Simulation summary

formula  symmetry  case  functional  remark  result
tetragonal MoSi₂ (molybdenum disilicide)  I4/mmm  Ptᵢ diffusion  optB86b-vdW on r²SCAN geometries  not checked against measurements; may not be converged with the cell's size  solution energy at the highest saddle (against bulk Pt) 6.76 eV
hexagonal ZrB₂ (zirconium diboride)  P6/mmm  Niᵢ diffusion  optB86b-vdW on r²SCAN geometries  not checked against measurements; may not be converged with the cell's size  solution energy at the highest saddle (against bulk Ni) 7.29 eV
Zr  P63/mmc  Ni migration by the interstitial mechanism  PBEsol on r²SCAN geometries  not checked against measurements  solution energy at the highest saddle (against bulk Ni) 0.93 eV
hexagonal TiB₂ (titanium diboride)  P6/mmm  Coᵢ diffusion  optB86b-vdW on r²SCAN geometries  not checked against measurements; may not be converged with the cell's size  solution energy at the highest saddle (against bulk Co) 7.03 eV